When Ti on Hf's site next to Y on Hf's site in HfO2 (Pca21) is calculated with PBE0, the binding energy of the complex (energy released on pairing) for Ti_Hf× + Y_Hf× → (Ti_Hf–Y_Hf)× is 0.29 eV, the binding energy of the complex (energy released on pairing) for Ti_Hf× + Y_Hf′ → (Ti_Hf–Y_Hf)′ is 0.15 eV, the binding energy of the complex (energy released on pairing) for Ti_Hf′ + Y_Hf′ → (Ti_Hf–Y_Hf)′′ is -0.10 eV and the binding energy of the complex (energy released on pairing) for Ti_Hf′′ + Y_Hf′ → (Ti_Hf–Y_Hf)′′′ is -0.31 eV.